formula	symmetry	system	functional	result
Al4Co3Ag	No. 123	-	DFT-PBEsol	density of electronic states g(E) within roughly 0.2 eV on either side of the Fermi level 0.496 states/eV per atom; polycrystalline shear modulus in the Voigt-Reuss-Hill approximation 74.97 GPa; E_Hill 194.3 GPa; elastic stiffness constant C11 273.4 GPa; elastic stiffness constant C12 95.05 GPa; elastic stiffness constant C13 135.1 GPa
PdLa2As2	No. 194	biaxially strained by +2% in the (0001) plane	PET-OMAD-S (machine-learned potential)	E_strained − E_unstrained 7.520 meV atom⁻¹; ⟨σ∥⟩ (tension positive) 2.412 GPa